Calculated properties

DFT (PBEsol) predicts that Zn2SnGePAs3 in P1 has a compression modulus of 68 GPa.
DFT (PBEsol) predicts that RbI in P63/mmc has a compression modulus of 11 GPa. Experimentally, RbI (rock-salt, Fm-3m) has a bulk modulus of 10.5 GPa.